Simulation summary

DFT (r2SCAN) gives Ti2TaSi6 [C222] a bulk modulus B of 167 GPa.
r2SCAN+rVV10 gives the (211) surface of Zr2Si [I4/mcm] a surface energy σ of 2.3 J m-2.